DFT results

compound; case; functional; shortest Te–Se bond length, q = +2 [angstrom]; Δr(Te) from the lattice site, q = +2 [angstrom]; shortest Te–Sb bond length, q = 0 [angstrom]; Δr(Te) from the lattice site, q = 0 [angstrom]
orthorhombic Sb2Se3; Te atom occupying a Se lattice site, on the 4c site with 3 Sb neighbours at a mean 2.87 Å; DD-RSH-CAM; 2.57; 0.76; 2.86; 0.12